rhombohedral antimony telluride (spin-paired calculation) was studied in r2SCAN+D4, where its E$_f$ equals -0.1 eV/atom. As measured, Sb2Te3 (rhombohedral, R-3m) has a formation enthalpy of -56.5 kJ/mol (298 K). ordered Bi$_2$Te$_{2.5}$S$_{0.5}$ [R$\bar{3}$m] was studied in HSE06+D3, where its E$_f$ equals -0.3 eV/atom. Within DFT-HSE06, MoZnO$_2$ [R$\bar{3}$m] is found to have an E$_f$ of -1.2 eV/atom. Within r2SCAN+U, V$_4$O$_5$F$_7$ [P1] is found to have an E$_f$ of -2.8 eV/atom. Within DFT-r2SCAN, IrMnY [Imma] is found to have an E$_f$ of -0.7 eV/atom. Within r2SCAN+rVV10, In$_4$CdSb$_4$Se [R3m] is found to have an E$_f$ of -0.3 eV/atom. Within HSEsol, Tl$_2$Li$_2$GeTe$_4$ [Fmm2] is found to have an E$_f$ of -0.5 eV/atom. Within DFT-r2SCAN, Rb2BaOsO6 [C2/m] is found to have an E$_f$ of -1.8 eV/atom.